Computed values

1. BiCdO3 (R3): r2SCAN+rVV10 G 39 GPa, E-modulus 106 GPa
2. Cu2GeSe2S (Imm2, orthorhombic): r2SCAN G 30 GPa, E-modulus 79 GPa
3. Ta-Mo compound TaMo5 (Cmmm, orthorhombic): r2SCAN G 118 GPa, E-modulus 307 GPa
4. W2Al (P42/mnm): r2SCAN G 132 GPa, E-modulus 337 GPa